{"formula": "O vacancy in amorphous In2O3 (in cells of 150 atoms)", "xc": "HSE06 (relaxed in HSE06)", "remark": "a learned potential made the glass; not checked against measurements; the RPA puts such levels lower in energy; only 11 of 24 sites gave a value; leaves out sites that trap nothing; some of its traps are shallow in r2SCAN, and may ionise in a larger cell", "std. dev. over sites of the (+2/0) charge-state transition level, both charges at a fixed site [eV]": 0.31}
{"formula": "hydrogen interstitial in melt-quenched amorphous InGaZnO4 (270 K/ps)", "xc": "HSE06 (relaxed in HSE06)", "remark": "a learned potential made the glass; not checked against measurements; the RPA puts such levels lower in energy; some of its traps are shallow in r2SCAN, and may ionise in a larger cell", "standard deviation over sites of the Fermi level at which charge states +1 and -1 have equal formation energy [eV]": 0.25}
{"formula": "an O vacancy in amorphous Sn-Zn oxide (Sn:Zn = 1:2)", "xc": "HSE06 (relaxed in HSE06)", "remark": "a learned potential made the glass; not checked against measurements; the RPA puts such levels lower in energy; some of its traps are shallow in r2SCAN, and may ionise in a larger cell", "standard deviation over sites of the Fermi level at which charge states +2 and 0 have equal formation energy [eV]": 0.45, "standard deviation among sites of the charge-state transition level (+2/0), after any energetically downhill hop in either charge state [eV]": 0.43, "std. dev. over sites of the (+2/0) charge-state transition level, both charges at a fixed site [eV]": 0.30}
{"formula": "V_O in amorphous In-Ta-O (In:Ta = 5:1 at. ratio)", "xc": "DD-PBE0", "remark": "a learned potential made the glass; not checked against measurements; single trapped electrons weren't searched, and may be lower in hybrids; some of its traps are shallow in r2SCAN, and may ionise in a larger cell; at some sites another trap is over 1 eV lower", "standard deviation over sites of the Fermi level at which charge states +2 and 0 have equal formation energy [eV]": 0.61, "standard deviation among sites of the charge-state transition level (+2/0), after any energetically downhill hop in either charge state [eV]": 0.61}